Relaxed structures from a DFT study of interstitial Al at the Σ5 (210)[001] symmetric tilt grain boundary in rock-salt TiN

They can include metastable forms and reference structures, such as a clean host or a free molecule. Learned potentials proposed many of the starting structures, and made any amorphous part.

A periodic cell (1 Al, 64 N and 64 Ti atoms), relaxed in r2SCAN:
129
Lattice="0 8.4644 8.4644 8.4644 0 8.4644 8.4644 8.4644 0" pbc="T T T"
Ti 3.816 2.512 2.645
Ti 10.146 8.843 2.647
N 1.646 2.548 2.68
Ti 5.892 4.636 2.667
N 3.857 4.654 2.651
N 5.908 6.748 2.661
Ti 8.018 6.766 2.667
N 8.004 8.8 2.651
Al 0.608 3.585 3.719
N 3.858 2.518 4.785
Ti 5.89 2.536 4.768
N 1.645 4.624 4.756
N 5.908 4.648 4.78
Ti 8.012 4.644 4.775
Ti 3.816 4.659 4.792
N 8.009 6.75 4.78
N 3.781 6.761 4.775
Ti 5.896 6.761 4.78
Ti 10.122 6.767 4.769
Ti 7.998 8.843 4.791
N 10.138 8.799 4.785
Ti 12.275 8.847 4.782
N 5.896 8.876 4.775
N 8.032 11.011 4.755
Ti 10.385 10.738 5.028
N 5.909 2.529 6.88
Ti 8.02 2.533 6.899
N 3.781 4.643 6.892
Ti 5.896 4.647 6.894
N 8.01 4.647 6.882
Ti 10.121 4.639 6.899
N 10.128 6.747 6.881
N 1.663 6.76 6.892
Ti 3.778 6.76 6.893
N 5.895 6.761 6.893
Ti 8.011 6.763 6.894
Ti 12.242 6.759 6.891
Ti 10.133 8.846 6.92
N 3.781 8.875 6.894
Ti 5.897 8.876 6.891
N 8.013 8.877 6.892
N 12.262 8.86 6.909
Ti 14.363 8.877 6.891
N 5.896 10.994 6.893
Ti 7.999 10.977 6.924
Ti 12.273 10.986 6.921
Ti 10.145 13.123 6.924
N 10.137 10.983 6.968
N 8.003 13.117 6.967
N 8.005 2.519 8.933
N 10.138 4.653 8.932
Ti 10.143 2.513 8.974
N 5.895 4.642 9.008
Ti 12.275 4.649 8.98
Ti 7.996 4.66 8.977
N 3.781 6.761 9.007
Ti 5.897 6.761 9.008
N 8.014 6.76 9.008
Ti 10.134 6.79 8.981
N 12.261 6.776 8.992
Ti 14.363 6.76 9.009
Ti 16.472 8.847 8.979
N 1.664 8.876 9.009
Ti 3.78 8.877 9.008
N 5.896 8.875 9.007
Ti 8.011 8.874 9.007
N 10.128 8.889 9.02
Ti 12.242 8.877 9.009
N 14.344 8.861 8.992
N 3.781 10.994 9.008
Ti 5.897 10.989 9.008
N 8.009 10.989 9.018
Ti 10.121 10.999 9.001
N 12.232 10.993 9.02
Ti 14.333 10.985 8.98
N 5.909 13.107 9.019
Ti 8.02 13.103 9.002
N 10.132 13.112 9.019
Ti 12.244 13.111 9.006
N 8.014 15.212 9.02
Ti 10.13 15.225 9.007
Ti 10.382 4.899 10.872
Ti 16.221 10.74 10.873
N 8.033 4.624 11.146
N 5.896 6.761 11.126
Ti 7.996 6.793 11.108
N 10.138 6.838 11.116
Ti 12.276 6.79 11.118
Ti 14.33 8.846 11.12
N 3.781 8.875 11.125
Ti 5.894 8.876 11.122
N 8.01 8.886 11.121
Ti 10.123 8.87 11.13
N 12.233 8.889 11.125
N 5.908 10.988 11.12
Ti 8.012 10.993 11.124
N 10.123 10.997 11.129
Ti 12.25 11 11.131
N 14.283 10.983 11.116
N 8.017 13.104 11.128
Ti 10.127 13.109 11.124
N 12.233 13.112 11.121
Ti 14.326 13.124 11.108
N 10.132 15.215 11.12
Ti 12.248 15.224 11.122
N 8.004 6.838 13.25
N 5.909 8.888 13.239
Ti 8.019 8.87 13.234
N 10.131 8.886 13.244
Ti 12.244 8.875 13.243
N 8.018 10.997 13.236
Ti 10.13 10.991 13.242
N 12.233 10.989 13.244
N 10.124 13.104 13.236
Ti 12.25 13.101 13.233
N 14.283 13.117 13.249
N 12.232 15.212 13.239
Ti 14.33 15.252 13.248
Ti 10.145 6.795 13.254
Ti 14.323 10.978 13.255
Ti 16.221 13.363 13.491
N 8.013 8.889 15.345
N 10.132 10.989 15.347
N 12.232 13.107 15.345
Ti 10.13 8.876 15.358
Ti 12.244 10.989 15.357
Ti 14.331 13.115 15.385
N 14.345 15.241 15.373
Ti 16.474 15.254 15.386

A periodic cell (1 Al, 104 N and 104 Ti atoms), relaxed in r2SCAN with the first 24 atoms held:
209
Lattice="8.4644 0 0 0 9.4634 0 0 0 26.5286" pbc="T T T"
Ti 2.116 4.108 1.014
Ti 6.348 4.108 1.014
N 0 4.194 0.982
N 4.232 4.194 0.982
Ti 0 8.84 1.014
Ti 4.232 8.84 1.014
N 2.116 8.925 0.982
N 6.348 8.925 0.982
N 2.116 2.374 1.881
N 6.348 2.374 1.881
N 0 7.105 1.881
N 4.232 7.105 1.881
N 0 2.374 24.647
N 4.232 2.374 24.647
N 2.116 7.105 24.647
N 6.348 7.105 24.647
Ti 0 4.108 25.515
Ti 4.232 4.108 25.515
N 2.116 4.194 25.547
N 6.348 4.194 25.547
Ti 2.116 8.84 25.515
Ti 6.348 8.84 25.515
N 0 8.925 25.547
N 4.232 8.925 25.547
Ti 0 2.416 2.039
Ti 4.23 2.416 2.039
Ti 2.115 7.148 2.037
Ti 6.348 7.147 2.035
N 4.231 0.467 2.801
N 8.462 0.468 2.802
Ti 2.114 0.561 2.763
Ti 6.346 0.56 2.758
N 2.114 5.198 2.802
N 6.347 5.197 2.802
Ti 4.23 5.294 2.765
Ti 8.463 5.294 2.765
Ti 2.113 3.332 3.81
N 4.229 3.314 3.775
Ti 6.346 3.331 3.81
N 8.462 3.314 3.776
N 2.113 8.047 3.777
N 6.346 8.046 3.776
Ti 4.231 8.065 3.813
Ti 8.46 8.066 3.812
N 2.112 1.412 4.719
Ti 4.234 1.371 4.739
N 6.345 1.41 4.716
Ti 8.456 1.371 4.739
Ti 2.112 6.106 4.735
N 4.228 6.145 4.715
Ti 6.345 6.102 4.733
N 8.461 6.145 4.717
Ti 4.225 4.232 5.648
Ti 8.463 4.232 5.648
N 2.112 4.246 5.704
N 6.344 4.247 5.7
Ti 2.111 8.963 5.657
N 4.228 8.976 5.704
Ti 6.345 8.966 5.653
N 8.461 8.977 5.707
N 4.225 2.341 6.609
N 8.461 2.342 6.611
Ti 2.11 2.35 6.615
Ti 6.344 2.357 6.618
N 2.111 7.082 6.617
Ti 4.226 7.083 6.606
N 6.343 7.085 6.614
Ti 8.46 7.083 6.61
N 2.11 0.448 7.533
N 6.342 0.445 7.538
N 4.223 5.184 7.526
N 8.46 5.185 7.528
Ti 4.224 0.456 7.583
Ti 8.463 0.46 7.588
Ti 2.111 5.204 7.578
Ti 6.341 5.205 7.571
Ti -0.001 3.307 8.488
N 2.107 3.278 8.51
Ti 4.217 3.304 8.483
N 6.341 3.27 8.481
Ti 2.11 8.043 8.505
N 4.224 8.015 8.524
Ti 6.342 8.029 8.519
N 8.46 8.017 8.527
Ti 2.111 1.348 9.431
Ti 6.334 1.351 9.446
Ti 4.22 6.096 9.426
Ti 8.46 6.095 9.431
N 4.228 1.375 9.452
N 8.454 1.379 9.461
N 2.108 6.118 9.462
N 6.34 6.135 9.451
Ti 6.345 4.237 10.295
Ti 2.102 4.158 10.449
N 4.214 4.239 10.391
N 8.456 4.237 10.414
Ti 4.227 8.898 10.505
Ti 8.456 8.886 10.504
N 2.108 8.958 10.452
N 6.341 8.951 10.46
Ti 0.038 2.301 11.214
Ti 4.159 2.317 11.222
Ti 2.114 7.017 11.208
Ti 6.33 7.002 11.234
N 6.347 2.329 11.252
N 2.102 2.337 11.364
N 4.224 7.039 11.351
N 8.458 7.042 11.361
N 4.223 0.493 12.277
N 8.459 0.508 12.282
Ti 2.11 0.601 12.258
Ti 6.347 0.566 12.291
N 2.107 5.227 12.29
N 6.344 5.158 12.261
Ti 0.027 5.3 12.263
Ti 4.178 5.277 12.265
Al 6.147 3.316 12.819
N 6.351 0.494 14.278
N 2.116 0.591 14.259
Ti -0.001 0.67 14.288
Ti 4.234 0.686 14.278
N 0.009 5.347 14.272
N 4.221 5.347 14.274
Ti 2.113 5.398 14.303
Ti 6.362 5.393 14.353
N 0.017 2.392 15.211
N 4.221 2.395 15.226
N 2.117 7.136 15.174
N 6.349 7.145 15.22
Ti 2.117 2.346 15.335
Ti 6.361 2.388 15.277
Ti 4.249 7.089 15.332
Ti 8.453 7.092 15.337
Ti 0.018 4.213 16.067
Ti 4.22 4.213 16.067
N 2.119 4.3 16.089
N 6.354 4.314 16.117
Ti 2.119 8.948 16.053
N 0.005 9.036 16.092
N 4.23 9.038 16.085
Ti 6.348 8.99 16.063
N 2.119 1.443 17.071
Ti 4.256 1.419 17.109
N 6.35 1.43 17.097
Ti 8.444 1.418 17.11
N 0.003 6.175 17.076
Ti 2.118 6.163 17.11
N 4.234 6.176 17.074
Ti 6.35 6.171 17.132
N 0.003 3.336 18.017
N 4.234 3.337 18.017
Ti 2.119 3.371 18.028
Ti 6.35 3.364 18.01
Ti 0.008 8.101 18.035
N 2.118 8.072 18.014
Ti 4.227 8.101 18.035
N 6.35 8.068 18.03
Ti 2.117 0.509 18.945
Ti 4.238 5.247 18.949
Ti 8.461 5.247 18.949
N 0.001 0.497 19.003
N 4.233 0.497 19.003
Ti 6.35 0.498 18.955
N 2.117 5.229 18.999
N 6.35 5.223 19.003
Ti 0.005 2.388 19.918
N 2.117 2.386 19.913
Ti 4.23 2.388 19.919
N 6.35 2.386 19.911
N 0.001 7.118 19.917
Ti 2.118 7.118 19.918
N 4.233 7.118 19.917
Ti 6.349 7.118 19.927
N 0.001 4.279 20.825
N 4.234 4.279 20.824
N 2.117 9.009 20.825
N 6.349 9.009 20.834
Ti 2.117 4.263 20.875
Ti 6.349 4.264 20.881
Ti 0.002 8.997 20.875
Ti 4.232 8.997 20.874
N 0 1.437 21.812
Ti 2.117 1.4 21.794
N 4.233 1.437 21.812
Ti 6.349 1.401 21.802
Ti 0.002 6.13 21.795
Ti 4.232 6.13 21.795
N 2.117 6.169 21.811
N 6.349 6.168 21.816
Ti 0.001 3.351 22.717
Ti 4.232 3.352 22.717
Ti 2.117 8.085 22.72
Ti 6.349 8.084 22.718
N 2.116 3.334 22.751
N 6.348 3.334 22.752
N 0.001 8.066 22.753
N 4.232 8.066 22.753
N 2.116 0.478 23.728
N 6.348 0.476 23.731
N 0.001 5.209 23.728
N 4.232 5.209 23.728
Ti -0.001 0.568 23.765
Ti 4.232 0.567 23.765
Ti 2.116 5.301 23.763
Ti 6.348 5.298 23.763
Ti 2.116 2.424 24.489
Ti 6.348 2.424 24.49
Ti 0.001 7.154 24.492
Ti 4.231 7.154 24.492

A periodic cell (1 Al, 104 N and 104 Ti atoms), relaxed in r2SCAN with the first 24 atoms held:
209
Lattice="8.4644 0 0 0 9.4634 0 0 0 26.5286" pbc="T T T"
Ti 2.116 4.108 1.014
Ti 6.348 4.108 1.014
N 0 4.194 0.982
N 4.232 4.194 0.982
Ti 0 8.84 1.014
Ti 4.232 8.84 1.014
N 2.116 8.925 0.982
N 6.348 8.925 0.982
N 2.116 2.374 1.881
N 6.348 2.374 1.881
N 0 7.105 1.881
N 4.232 7.105 1.881
N 0 2.374 24.647
N 4.232 2.374 24.647
N 2.116 7.105 24.647
N 6.348 7.105 24.647
Ti 0 4.108 25.515
Ti 4.232 4.108 25.515
N 2.116 4.194 25.547
N 6.348 4.194 25.547
Ti 2.116 8.84 25.515
Ti 6.348 8.84 25.515
N 0 8.925 25.547
N 4.232 8.925 25.547
Ti 0.006 2.418 2.041
Ti 4.236 2.419 2.043
Ti 2.12 7.15 2.044
Ti 6.353 7.149 2.044
N 0.01 0.468 2.806
N 4.242 0.467 2.806
Ti 2.126 0.565 2.769
Ti 6.358 0.562 2.769
N 2.126 5.201 2.808
N 6.359 5.2 2.806
Ti 0.01 5.294 2.768
Ti 4.242 5.293 2.77
N 0.017 3.318 3.783
Ti 2.132 3.337 3.818
N 4.247 3.318 3.786
Ti 6.364 3.337 3.821
N 2.132 8.049 3.785
N 6.364 8.049 3.783
Ti 0.018 8.065 3.817
Ti 4.247 8.065 3.819
Ti 0.025 1.375 4.741
N 2.139 1.416 4.727
Ti 4.254 1.375 4.744
N 6.37 1.416 4.72
N 0.023 6.148 4.726
Ti 2.142 6.106 4.75
N 4.255 6.147 4.729
Ti 6.369 6.112 4.749
Ti 0.033 4.239 5.664
N 2.148 4.25 5.721
Ti 4.258 4.235 5.66
N 6.377 4.248 5.711
N 0.031 8.981 5.713
Ti 2.146 8.966 5.663
N 4.263 8.98 5.718
Ti 6.378 8.972 5.655
N 0.036 2.351 6.622
Ti 2.155 2.355 6.628
N 4.267 2.352 6.63
Ti 6.381 2.352 6.617
Ti 0.037 7.086 6.627
N 2.153 7.081 6.632
Ti 4.268 7.082 6.63
N 6.385 7.081 6.629
N 2.159 0.454 7.545
N 6.391 0.452 7.536
N 0.041 5.188 7.541
Ti 0.043 0.471 7.592
Ti 4.277 0.465 7.607
Ti 2.163 5.202 7.613
N 4.272 5.191 7.566
Ti 6.384 5.181 7.593
Ti 0.047 3.321 8.506
N 2.164 3.288 8.537
Ti 4.276 3.315 8.526
N 6.392 3.292 8.52
N 0.057 8.017 8.52
Ti 2.175 8.048 8.52
N 4.285 8.015 8.535
Ti 6.395 8.045 8.509
Ti 2.177 1.369 9.443
Ti 6.397 1.394 9.407
Ti 0.054 6.096 9.434
N 0.057 1.393 9.461
N 4.285 1.38 9.484
N 2.179 6.122 9.493
Ti 4.301 6.122 9.484
N 6.4 6.116 9.456
N 0.051 4.24 10.442
N 6.438 8.987 10.39
Ti 2.169 4.145 10.5
N 4.28 4.223 10.473
Ti 6.388 4.186 10.493
Ti 0.078 8.889 10.454
Ti 4.306 8.903 10.487
N 2.188 8.964 10.453
Ti 0.058 2.304 11.197
Ti 4.292 2.252 11.249
Ti 2.155 7.024 11.241
N 6.396 2.359 11.333
Ti 6.487 7.045 11.26
N 2.175 2.319 11.384
N 0.082 7.069 11.364
N 4.335 7.098 11.487
Ti 6.495 0.597 12.172
Ti 0.036 5.323 12.249
N 4.302 0.395 12.33
N 0.059 0.529 12.266
Ti 2.119 0.578 12.254
N 6.395 5.146 12.272
N 2.151 5.237 12.298
Ti 4.255 5.321 12.285
Ti 5.29 8.094 13.313
N 6.274 0.422 14.213
N 8.45 5.316 14.248
Ti 6.361 5.386 14.248
N 2.055 0.555 14.275
Ti 8.459 0.614 14.276
Ti 2.075 5.382 14.294
N 4.189 5.393 14.285
Ti 4.082 0.622 14.365
N 8.403 2.363 15.138
N 6.158 7.163 15.105
N 4.179 2.409 15.162
N 2.083 7.112 15.228
Ti 2.054 2.346 15.321
Ti 6.285 2.289 15.273
Al 4.063 7.089 15.346
Ti 8.423 7.084 15.294
Ti 4.201 4.213 16.017
Ti 8.411 4.191 16.024
N 6.302 4.271 16.033
N 2.067 4.287 16.075
Ti 2 8.947 16.111
N 4.14 8.976 16.134
Ti 6.31 8.961 16.077
N 8.39 9.006 16.087
N 6.289 1.426 17.048
N 4.168 6.181 17.042
N 8.4 6.162 17.038
N 2.063 1.436 17.067
Ti 4.182 1.44 17.114
Ti 8.4 1.402 17.084
Ti 2.034 6.124 17.117
Ti 6.297 6.163 17.061
N 4.187 3.346 17.992
N 8.415 3.327 17.993
Ti 2.072 3.362 18.002
Ti 6.302 3.357 17.987
N 2.053 8.055 18.025
Ti 4.178 8.1 18.038
N 6.296 8.056 18.01
Ti 8.408 8.08 18.018
Ti 2.077 0.51 18.943
Ti 6.295 0.505 18.925
Ti 4.195 5.214 18.944
Ti 8.408 5.24 18.922
N 4.186 0.49 18.992
N 8.418 0.489 18.987
N 2.075 5.216 18.993
N 6.299 5.222 18.963
N 2.077 2.383 19.903
Ti 4.195 2.378 19.899
N 6.312 2.383 19.894
Ti 8.426 2.387 19.91
Ti 2.083 7.115 19.903
N 4.193 7.107 19.898
Ti 6.303 7.111 19.899
N 8.424 7.107 19.904
N 4.202 4.27 20.82
N 8.431 4.272 20.812
N 2.085 9.007 20.819
N 6.315 9.007 20.813
Ti 2.082 4.263 20.858
Ti 6.319 4.26 20.859
Ti 4.2 8.994 20.878
Ti 8.431 8.988 20.866
Ti 2.088 1.396 21.796
N 4.208 1.438 21.804
Ti 6.326 1.397 21.792
N 8.44 1.435 21.801
Ti 4.209 6.134 21.78
Ti 8.437 6.122 21.783
N 2.091 6.165 21.804
N 6.324 6.165 21.8
N 2.098 3.332 22.744
N 6.331 3.333 22.741
Ti 8.448 3.35 22.712
Ti 4.215 3.352 22.706
Ti 2.096 8.082 22.713
N 4.215 8.064 22.746
Ti 6.333 8.082 22.711
N 8.447 8.063 22.744
N 2.105 0.474 23.724
N 6.337 0.475 23.723
N 4.221 5.209 23.724
N 8.454 5.209 23.722
Ti 4.221 0.567 23.757
Ti 8.453 0.57 23.756
Ti 2.104 5.296 23.764
Ti 6.337 5.296 23.76
Ti 2.109 2.421 24.489
Ti 6.344 2.422 24.486
Ti 4.227 7.154 24.481
Ti 8.459 7.155 24.483

A periodic cell (104 N and 104 Ti atoms), relaxed in r2SCAN with the first 24 atoms held:
208
Lattice="8.4644 0 0 0 9.4634 0 0 0 26.5286" pbc="T T T"
Ti 2.116 4.108 1.014
Ti 6.348 4.108 1.014
N 0 4.194 0.982
N 4.232 4.194 0.982
Ti 0 8.84 1.014
Ti 4.232 8.84 1.014
N 2.116 8.925 0.982
N 6.348 8.925 0.982
N 2.116 2.374 1.881
N 6.348 2.374 1.881
N 0 7.105 1.881
N 4.232 7.105 1.881
N 0 2.374 24.647
N 4.232 2.374 24.647
N 2.116 7.105 24.647
N 6.348 7.105 24.647
Ti 0 4.108 25.515
Ti 4.232 4.108 25.515
N 2.116 4.194 25.547
N 6.348 4.194 25.547
Ti 2.116 8.84 25.515
Ti 6.348 8.84 25.515
N 0 8.925 25.547
N 4.232 8.925 25.547
Ti 0 2.42 2.045
Ti 4.232 2.42 2.046
Ti 2.116 7.152 2.046
Ti 6.348 7.152 2.046
N 0 0.472 2.807
N 4.232 0.472 2.807
Ti 2.116 0.564 2.77
Ti 6.348 0.564 2.77
N 2.116 5.204 2.807
N 6.348 5.204 2.807
Ti -0.001 5.295 2.77
Ti 4.232 5.295 2.77
N -0.001 3.324 3.786
Ti 2.116 3.342 3.82
N 4.232 3.324 3.786
Ti 6.348 3.342 3.82
Ti 0 8.074 3.82
N 2.116 8.056 3.786
Ti 4.232 8.074 3.82
N 6.348 8.056 3.786
Ti -0.001 1.386 4.747
N 2.116 1.424 4.729
Ti 4.232 1.386 4.747
N 6.348 1.424 4.729
Ti 2.116 6.118 4.747
Ti 6.348 6.118 4.747
N -0.001 6.156 4.729
N 4.232 6.156 4.729
Ti -0.001 4.244 5.663
Ti 4.232 4.244 5.663
N 2.116 4.259 5.718
N 6.348 4.259 5.718
N 0 8.991 5.718
Ti 2.115 8.976 5.663
N 4.232 8.991 5.718
Ti 6.348 8.976 5.663
N -0.001 2.364 6.632
Ti 2.115 2.364 6.632
N 4.231 2.364 6.632
Ti 6.348 2.364 6.632
N 2.115 7.096 6.632
Ti 4.231 7.096 6.632
N 6.347 7.096 6.632
Ti 8.463 7.096 6.632
N 2.115 0.469 7.545
N 6.347 0.469 7.546
N 4.231 5.2 7.545
N 8.463 5.2 7.545
Ti 4.231 0.483 7.601
Ti 8.463 0.483 7.601
Ti 2.115 5.215 7.601
Ti 6.347 5.215 7.601
N 2.115 3.304 8.535
Ti 4.231 3.342 8.518
N 6.347 3.304 8.535
Ti 8.463 3.341 8.517
N 4.231 8.036 8.535
N 8.463 8.036 8.535
Ti 2.115 8.073 8.517
Ti 6.347 8.073 8.517
Ti 2.115 1.386 9.444
Ti 6.347 1.386 9.444
Ti 4.231 6.118 9.444
Ti 8.463 6.118 9.444
N 4.231 1.404 9.478
N 8.463 1.404 9.478
N 2.115 6.136 9.478
N 6.347 6.135 9.478
Ti 2.115 4.165 10.493
Ti 6.347 4.165 10.494
N 4.23 4.256 10.457
N 8.463 4.257 10.457
Ti 4.231 8.897 10.494
Ti 8.463 8.897 10.493
N 2.114 8.988 10.457
N 6.346 8.988 10.457
Ti 4.23 2.309 11.218
Ti 8.463 2.309 11.218
Ti 2.114 7.04 11.218
Ti 6.346 7.04 11.218
N 2.114 2.355 11.381
N 6.346 2.355 11.382
N 4.23 7.087 11.381
N 8.462 7.087 11.381
N 4.23 0.536 12.283
N 8.462 0.536 12.283
Ti 2.114 0.621 12.25
Ti 6.346 0.621 12.25
N 2.114 5.268 12.283
N 6.346 5.268 12.283
Ti 4.23 5.352 12.25
Ti 8.462 5.352 12.25
N 2.113 0.542 14.248
N 6.345 0.542 14.248
N 4.229 5.274 14.248
N 8.461 5.274 14.248
Ti 4.229 0.625 14.28
Ti 8.461 0.625 14.28
Ti 2.113 5.357 14.28
Ti 6.345 5.357 14.28
N 4.229 2.361 15.147
N 8.462 2.361 15.147
N 2.113 7.093 15.148
N 6.346 7.093 15.148
Ti 2.113 2.315 15.311
Ti 6.345 2.315 15.311
Ti 4.229 7.046 15.311
Ti 8.461 7.046 15.311
Ti 4.23 4.171 16.036
Ti 8.462 4.171 16.036
Ti 2.114 8.903 16.036
Ti 6.346 8.903 16.036
N 2.113 4.263 16.073
N 6.346 4.262 16.073
N 4.229 8.994 16.073
N 8.462 8.994 16.073
N 2.114 1.409 17.051
Ti 4.23 1.391 17.085
N 6.346 1.409 17.051
Ti 8.462 1.391 17.085
Ti 2.114 6.123 17.085
N 4.23 6.141 17.052
Ti 6.346 6.123 17.085
N 8.462 6.141 17.052
Ti 2.114 3.347 18.012
N 4.23 3.31 17.995
Ti 6.346 3.347 18.011
N 8.462 3.31 17.995
N 2.114 8.041 17.995
N 6.346 8.041 17.995
Ti 4.23 8.079 18.012
Ti 8.462 8.079 18.012
Ti 2.114 0.489 18.928
Ti 6.346 0.489 18.928
Ti 4.23 5.22 18.928
Ti 8.462 5.22 18.928
N 4.23 0.474 18.983
N 8.462 0.474 18.983
N 2.114 5.206 18.983
N 6.346 5.206 18.984
N 2.114 2.369 19.897
Ti 4.23 2.369 19.897
N 6.347 2.369 19.897
Ti 8.463 2.369 19.897
Ti 2.114 7.1 19.897
N 4.231 7.1 19.897
Ti 6.346 7.1 19.897
N 8.463 7.1 19.897
N 4.231 4.263 20.811
N 8.463 4.263 20.811
N 2.115 8.995 20.811
N 6.347 8.995 20.811
Ti 2.115 4.248 20.866
Ti 6.347 4.248 20.866
Ti 4.231 8.98 20.866
Ti 8.463 8.98 20.866
Ti 2.115 1.39 21.782
N 4.231 1.427 21.799
Ti 6.347 1.39 21.782
N 8.463 1.427 21.799
Ti 4.231 6.122 21.782
Ti 8.463 6.122 21.782
N 2.115 6.159 21.799
N 6.347 6.159 21.799
Ti -0.001 3.345 22.709
N 2.115 3.327 22.743
Ti 4.231 3.345 22.709
N 6.347 3.327 22.743
Ti 2.115 8.077 22.709
N 4.231 8.059 22.743
Ti 6.347 8.077 22.709
N 8.463 8.059 22.743
N 2.116 0.473 23.722
N 6.348 0.473 23.722
N -0.001 5.205 23.722
N 4.232 5.205 23.722
Ti 4.231 0.565 23.758
Ti 8.463 0.565 23.758
Ti 2.115 5.296 23.758
Ti 6.347 5.296 23.758
Ti 2.116 2.421 24.483
Ti 6.348 2.421 24.483
Ti -0.001 7.153 24.483
Ti 4.232 7.153 24.483
